First-principles data

crystal, symmetry, case, functional, result
orthorhombic Hf₂Ti₇, No. 38, under uniaxial strain of +1% in the [100] direction, LDA, longest distance from Hf to its first shell of neighbours 3.071 Å; mean transverse strain -0.210 %
trigonal Cd₂S₃SeZn₂, No. 156, -, Stillinger-Weber (force field), elastic constant C44 33.15 GPa; Poisson's ratio (Hill average) 0.287; longitudinal speed of sound in a polycrystal 5.049 km/s; transverse speed of sound in a polycrystal 2.757 km/s; elastic Debye temperature 322.6 K
WMoTe4, -, "sheet, +1.6% biaxial strain in its plane", PBE, ionization energy 4.86 eV
MgGa2GeN4, I-4, -, HSE06@PBE, theoretical smallest direct gap 3.260 eV